Calculated properties

Compound & Symmetry & Case & Method & Result \\
\hline
Mg2Hg8SeS9 & C2 & - & r2SCAN+rVV10 & total magnetic moment per atom 0.00 μB per atom \\
GeSi2O6 & C2 & neutral vacant oxygen site & DFT-r2SCAN & vacancy-induced change in total magnetic moment 0.00 Bohr magnetons \\